DFT results

crystal & space group & case & method & vacuum work function [eV] \\
\hline
TaSe & R-3m & (0001) surface & r2SCAN+rVV10 & 4.96 \\
monoclinic CaLa4O6 & C2/m & (111) surface & DFT-r2SCAN & 2.49 \\
hexagonal ScMoN2 & P6_3/mmc & (10-11) surface & DFT-r2SCAN & 2.36 \\
HfZn & Cmcm & (001) surface & DFT-PBEsol & 4.08 \\
cubic HfOs & Pm-3m & (211) surface & DFT-r2SCAN & 3.59 \\
trigonal Mn2Rh3Sb & P-3m1 & (11-20) surface & DFT-r2SCAN & 4.56 \\
tetragonal ScTiGa4 & I-4m2 & (116) surface & DFT-r2SCAN & 4.20 \\
tetragonal NaZr2Nb2Ge2O & P4/nmm & (001) surface & DFT-r2SCAN & 1.63 \\